Formula	Symmetry	Case	Theory	Remark	Result
Ga$_2$PtMgSr	Imm2, No. 44	-	HSE06	-	calculated band gap E$_g$ 0.0 eV
SnZn$_8$Mg$_3$	P3m1, No. 156	neutral Mg-on-Zn antisite (site 2 of 4), supercell of 36 atoms	HSE06	-	density of states within about 0.4 eV of the Fermi energy 0.250 states/eV per atom
GaNi$_5$Se$_8$	I-4m2, No. 119	neutral Ni monovacancy (6-fold site), supercell of 28 atoms	MGGAC	-	density of states within about 0.4 eV of the Fermi energy 0.611 states/eV per atom
Al2SiTe	I-42d	(110) surface, 18.9 Å film	HSE06	-	calculated minimum direct energy gap 1.441 eV
Zn$_3$Mg$_4$	R-3, No. 148	-	HSE06	-	density of states within about 0.4 eV of the Fermi energy 0.282 states/eV per atom
Mg14NiSn	Amm2	neutral Mg vacancy (site 4 of 7), 32-atom cell	r2SCAN	-	average nearest-neighbor outward relaxation at the defect site -0.043 Å; displacement d$_{max}$ of the most displaced host atom 0.338 Å
Au$_2$SiTe$_4$	-	(101)-oriented slab, roughly 10 angstroms thick, using the ordered phase's crystallographic axes, outermost tellurium atoms replaced by sulfur	r2SCAN	-	work function Φ 5.4 eV
Ir$_3$Ta	R-3m, No. 166	-	PBEsol	-	density of states within about 0.4 eV of the Fermi energy 0.409 states/eV per atom
cubic FeBaO$_3$	-	Ba-site Zr, 1 in every 8 substituted	PBEsol	-	lattice constant a 3.873 Å; mean dopant-site bond length (CN = 12) 2.573 Å; volume change per atom -1.360 %
OsY$_4$Br$_4$	C2/c, No. 15	Os-site Re, 1 in every 4 substituted	r2SCAN	-	substitution energy 0.9 eV
KInCl3	R-3	-	vdW-DF-C09	-	elastic stiffness c13 14.90 GPa; elastic stiffness c33 18.41 GPa; elastic stiffness c44 3.21 GPa; isotropic Poisson ratio (VRH) 0.416
TiZr$_3$Hf$_3$N$_8$	R-3m, No. 166	-	LDA	-	density of states within about 0.4 eV of the Fermi energy 0.240 states/eV per atom
WSb2S	C2/m	(110) surface, 12.5 Å film	PBEsol	-	work function Φ 4.5 eV
Al$_3$Ru (100)	P4$_2$/mnm, No. 136	film 9.7 angstroms in thickness	PBEsol	-	surface formation energy 2.3 J m⁻²
GaAl$_2$S$_3$	C2/m, No. 12	-	PBEsol+D3(BJ)	doubtful: it includes the strain energy of another functional's geometry	E$_{form}$ -0.8 eV atom⁻¹
CdGeP$_2$ chalcopyrite	-	P-site F, 1 in every 16 substituted	SevenNet-l3i5+D3(BJ) (machine-learned potential)	-	substitution energy -1.9 eV
TiSrF$_6$	-	(110)-oriented slab, thickness: approx. 9 Å, indexing: ordered cell	PBEsol	-	ionization potential 7.9 eV
Heusler AlCo$_2$Ti	-	Ti-site Cr, 1 in every 8 substituted	PBEsol	-	substitution energy 1.6 eV
NiTaSrAs$_2$	F222, No. 22	-	PBEsol	-	atomic volume 20 Å³/atom
HfAgCuIn	-	(110) film, about 14 Å thick	TM	-	work function Φ 4.4 eV
PtMo	P4/mmm, No. 123	-	LDA	-	density of states within about 0.2 eV of the Fermi energy 0.882 states/eV per atom; mean magnitude of the group velocity on the Fermi surface 4.493 10⁵ m/s
CdLi$_2$GeO$_4$	Pmn2$_1$, No. 31	Cd-site Zn, 1 in every 4 substituted	r2SCAN	-	lattice constant a 6.549 Å; b lattice parameter 5.455 Å; cell length c 5.113 Å; mean dopant-site bond length (CN = 4) 2.003 Å; volume change per atom -1.886 %
MnBaS$_2$O$_8$	R-3, No. 148	neutral interstitial H atom, supercell of 36 atoms	r2SCAN	-	calculated largest energy gap near the Fermi level 3.383 eV; calculated highest occupied to lowest unoccupied eigenvalue gap 0.000 eV
CrInO$_3$ (10-11)	R-3, No. 148	film 8.6 angstroms in thickness	PBEsol	-	maximum local spin moment 2.186 μB